crystal  system  theory  shortest Cl-Ti distance from the solute [Å]  shortest Cl-Si distance from the solute [Å]  Bader charge of the Cl solute [e]  Voronoi volume of the Cl solute [Å³]
substitutional Cl on Si sites at the (101) twin boundary of C54-TiSi2  most stable site, one solute atom per 0.80 nm², with a the shortest axis and c the longest  r²SCAN  2.47  2.74  -0.85  14.6